Simulation summary

- VSe (P63/mmc), -1% axial strain in the [0001] direction: DFT (PBEsol) (remark: not the ground state) magnetic moment 1.01 μB per atom
- BaNi3Li2 (P6/mmm): AM05 formation energy 0.16 eV per atom
- GaB3P3Sb (Cm): PET-OMat-S (machine-learned potential) formation energy -0.09 eV per atom
- MgHgZnS3 (P3m1): PET-OMAD-S+D3(BJ) (machine-learned potential) volume 21.6 Å³ per atom